Simulation summary

α-cristobalite SiO2(101) with 4.9 single silanols per nm², Mo atom (in Cl2H2MoO2; bonded to 2 O and 2 Cl, and to O of the surface) of the adsorbed product of the step O-MoCl3(OH)* + H2O → O-MoCl2(OH)2* + HCl (earlier: MoCl5 binds at O-H and loses Cl as HCl, then H2O replaces the grafted group's Cl with OH, releasing HCl), coverage 0.61 per nm²; r2SCAN ΔSCF on r2SCAN+rVV10 geometries (remark: not checked against measurements; the product may have lower forms; about the mean of a spin-split line; functionals disagree widely; less sure for a transition metal in a compound); core-level Mo 3d5/2 binding-energy shift (relative to Mo bonded to 6 C in gaseous hexacarbonylmolybdenum) 3.63 eV; initial-state part of the Mo 3d5/2 shift (relative to Mo bonded to 6 C in gaseous hexacarbonylmolybdenum) 3.88 eV; final-state (screening) part of the Mo 3d5/2 shift (relative to Mo bonded to 6 C in gaseous hexacarbonylmolybdenum) -0.25 eV
cubic Sc$_2$C$_3$ (No. 220); r2SCAN+rVV10//rev-vdW-DF2 (remark: not checked against measurements; has imaginary modes; counts from a magnetic state of an element, which rev-vdW-DF2 finds nonmagnetic); harmonic free energy of formation at 200 °C -0.475 eV/atom; harmonic free energy of formation at 300 °C -0.481 eV/atom; harmonic free energy of formation at 400 °C -0.488 eV/atom
hexagonal lanthana (No. 164), Y incorporated on the La sublattice, M$_{tot}$ = 0 μ_B at q = 0, M$_{tot}$ = 1 μ_B at q = -1; HISS (remark: such values missed their lab check); relaxation energy (charge 0, from the geometry of charge -1) 1.12 eV; Huang Rhys factor (charge 0, from the geometry of charge -1) 37; effective phonon energy (charge 0, along the 0/-1 configuration coordinate) 25 meV; effective phonon energy (charge -1, along the 0/-1 configuration coordinate) 23 meV
breakdown of CCN already adsorbed on Co/Si-terminated CoSi(100) into CN* and adsorbed C; harmonic transition-state theory on RPBE//rev-vdW-DF2 (remark: the surface itself rearranges); log10 of the backward rate constant in s⁻¹ (300 °C, per site at unit coverages) 6.4